Pb4Sn2S4TeSe (space group Amm2)
functional: PBEsol0
remark: doubtful: it includes the strain energy of another functional's geometry
excess enthalpy over a mechanical mixture of I4mm Pb2SnS2Te and I4mm Pb2SnS2Se: 1.938 meV per atom